Mg2Mn3VS8 (space group #12)
functional: r²SCAN
μ_0M: 0.26 T

Cs2OsBr6 (space group #225)
functional: r2SCAN+rVV10
μ_0M: 0.079 T

Mn5Ga2Si (space group #139)
functional: r²SCAN
μ_0M: 0.76 T
degree of spin polarisation at the Fermi energy: -21 %

Cs2TiF7 (space group #15)
functional: r²SCAN
μ_0M: 0.064 T

VNi5Pd2 (space group #55)
functional: r²SCAN
μ_0M: 0.22 T
degree of spin polarisation at the Fermi energy: -62 %

C26H22MnN12 (space group #2)
functional: r2SCAN+rVV10
μ_0M: 0.094 T

Eu(OH)Cl (space group #186)
functional: r²SCAN
μ_0M: 1.13 T

Ce3AmV4O16 (space group #115)
functional: r2SCAN+U
μ_0M: 0.30 T
degree of spin polarisation at the Fermi energy: 100 %

C12H24MnN6O8 (space group #2)
functional: r2SCAN+rVV10
μ_0M: 0.13 T

Pd3Ag2 (space group R-3m)
functional: r²SCAN
μ_0M: 0.10 T
degree of spin polarisation at the Fermi energy: -51 %

ScNi4 (space group C2/m)
functional: r²SCAN
μ_0M: 0.21 T
degree of spin polarisation at the Fermi energy: -50 %

FeCo14Zn (space group #38)
functional: r²SCAN
μ_0M: 1.84 T
degree of spin polarisation at the Fermi energy: -66 %

Rb2UPuO6 (space group #225)
functional: r2SCAN+U
μ_0M: 0.29 T

Co5Si2B (space group #140)
functional: r²SCAN
μ_0M: 0.76 T
degree of spin polarisation at the Fermi energy: -35 %

CuCrVS4 (space group #74)
functional: r²SCAN
μ_0M: 0.39 T
degree of spin polarisation at the Fermi energy: 81 %

TlMnFe2Br8 (space group Cm)
functional: r2SCAN+U+rVV10
μ_0M: 0.13 T